First-principles data

DFT-PBEsol predicts that VTaSi2 (Pmm2, #25) has a density ρ of 8.375 g cm⁻³, an average nearest-neighbor distance of 2.559 Å, a unit-cell parameter a of 3.058 Å, a cell parameter along the b axis of 3.944 Å, a cell length c of 4.736 Å and a mean distance between the vanadium site and the 12 closest atoms of 2.723 Å.
rev-vdW-DF2 predicts that SnReSe2Te2 (Pm, #6) (at 1.5 gigapascals) has a V/N of 24.7 Å³/atom.